First-principles data

Within ωB97M-V//r²SCAN+rVV10, the reaction O-H* + HfCl4 → O-HfCl3* + HCl at a full inhibitor layer of butanoic acid (bound by nPrCOOH + OH* → C4H7O2* + H2O; 3.4 per nm²) on amorphous SiO2 with 4.1 OH/nm² (1.45 nm² of surface per supercell) (remark: not checked against measurements; from a constrained structure, not a true saddle; one patch of a glass that a learned potential made; the slab has a lower form) is found to have a ΔE_TS (vs. separated reactants) of 0.25 eV, an activation barrier relative to the adsorbed state of 2.04 eV and a ΔE‡ shift of the TS level by the inhibitor (inhibited − uninhibited, best site on each) of 0.97 eV.

The reaction Hf(MeCp)2Me(OMe) → Hf(MeCp)2(OMe)* + Me* (Hf(MeCp)2Me(OMe) = methoxo(methyl)bis(methylcyclopentadienyl)hafnium) at a full inhibitor layer of bis(dimethylamino)dimethylsilane (bound by SiMe2(NMe2)2 → SiC4H12N* + C2H6N*; 1.3 per nm²) on bare (110) face of tungsten (1.48 nm² of surface per supercell) was studied in optB88-vdW//r²SCAN+rVV10 (remark: not checked against measurements; an unconfirmed saddle; the inhibitors move aside, over an unknown barrier), where its ΔE_TS (vs. separated reactants) equals 1.47 eV, its activation barrier relative to the adsorbed state equals 2.44 eV and its ΔE‡ shift of the TS level by the inhibitor (inhibited − uninhibited, best site on each) equals 3.88 eV.